Computed values

We ran HSE06+MBD-FI (on r2SCAN+D4's structures) on silver tetrachloroaurate (AgAuCl₄) (C2/c, monoclinic) (scheme: MBD-FI, parts: layers) and found that its exfoliation energy in HSE06+MBD-FI is 9.1 meV/Å².
When Nb₂Te (P4/nmm, tetragonal) (scheme: MBD-FI, parts: layers) is calculated with HSE06+MBD-FI (on r2SCAN+D4's structures), the exfoliation energy in HSE06+MBD-FI is 36.2 meV/Å².
When rhombohedral Bi2Te3 (R-3m) (scheme: MBD-FI, parts: layers) is calculated with HSE06+MBD-FI (on r2SCAN+rVV10's structures), the exfoliation energy in HSE06+MBD-FI is 15.0 meV/Å².
When ditin trioxide (Sn₂O₃) (R-3, rhombohedral) (scheme: MBD-FI, parts: layers) is calculated with HSE06+MBD-FI, the exfoliation energy in HSE06+MBD-FI is 12.3 meV/Å².
When ZnN₂H₄Te (P2₁, monoclinic) (scheme: MBD-FI, parts: layers) is calculated with HSE06+MBD-FI (on r2SCAN+D4's structures), the exfoliation energy in HSE06+MBD-FI is 21.9 meV/Å².